According to r2SCAN+rVV10, Al at an interstitial site in InP has an effective volume of one added aluminum atom of 30.8 Å³ and a net cell magnetic moment change ΔM for one added Al atom of 0.00 μ_B.